Calculated properties

calcium ferrite-type CaAl2O4 was studied in r2SCAN, quasi-harmonic to first order, where its thermal expansion coefficient along the c axis at 300 K calculated with r2SCAN equals 7.6 10⁻⁶/K. Experimentally, CaAl2O4 (P21/c) has a linear thermal expansion coefficient of 6.5 10⁻⁶/K (273 to 1073 K).
Within r2SCAN+rVV10, quasi-harmonic to first order, AgCuZnGeTe4 (I-4) is found to have a thermal expansion coefficient along the c axis at 300 K calculated with r2SCAN of 4.3 10⁻⁶/K.
Au2RhIn (P4/mmm) was studied in r2SCAN, quasi-harmonic to first order, where its thermal expansion coefficient along the c axis at 300 K calculated with r2SCAN equals 14.0 10⁻⁶/K.